First-principles data

Compound & Symmetry & Theory & Computed minimum direct energy gap [eV] & Median of the optical transition energies [eV] \\
\hline
SrCaTe4 & P4/nbm & GW (G0W0@r2SCAN) & 2.141 & 4.905 \\